Simulation summary

r²SCAN predicts that a lithium interstitial defect in Ni3Si4 (R-3m) (remark: with one Ni atom pushed out of its site) has a single-Li insertion potential of 0.30 V and a V(host + one Li atom) − V(host) of 11.4 Å^3. r2SCAN+rVV10 predicts that a lithium interstitial defect in ordered Mg0.75Zn0.25Te (P-43m) (remark: with one Zn atom pushed out of its site) has a single-Li insertion potential of -0.40 V and a V(host + one Li atom) − V(host) of 13.5 Å^3. r²SCAN predicts that a lithium interstitial defect in Al8Ge (I4/mmm) (remark: sensitive to the k-mesh) has a single-Li insertion potential of -1.46 V.